First-principles data

Crystal	Symmetry	System	Functional	Result
HfTi2N4	Cmcm	-	r2SCAN	volume 10.3 Å³/atom
In6SnBr8	R-3	(11-20)-oriented surface	r²SCAN+rVV10	surface energy 0.19 J m-2
monoclinic AlNbO4	C2/m	-	r2SCAN	formation energy E_f of the most favorable swap defect between two different elements 2.29 eV
cubic perovskite europium titanate	-	-	r²SCAN+rVV10	elongation of the crystal's equilibrium form 1; flatness of the equilibrium crystal habit 1; Wulff-averaged surface energy 1.531 J m-2; formation energy of a 5-nanometer particle -3.392 eV atom⁻¹; sphericity of the Wulff shape 0.97